Calculated properties

crystal, system, theory, r(Pt–C) for the bond being broken [angstrom], order of the breaking platinum-carbon bond from Mayer analysis, r(H–N) for the bond being broken [angstrom], order of the breaking hydrogen-nitrogen bond from Mayer analysis, Pt-N distance (forming bond) [angstrom], MBO of the forming Pt–N bond
the transition state of the gas-phase protolysis Pt(MeCp)(CH3)3 + N2H4 → Pt(NH2NH)(CH3)3 + MeCpH, singlet path; MeCpH: 1-methylcyclopentadiene, ωB97X-D3(BJ), 2.42, 0.59, 1.67, 0.16, 2.08, 0.67